Calculated properties

When an isolated pair of neutral La and Re atoms (lowest electronic state found, classical scattering by the repulsive part of the potential, by centre-of-mass energy) is calculated with scalar-relativistic CCSD(T) (remark: not checked against measurements), the cross section for momentum transfer at an energy of 100 eV is 5.44 Å².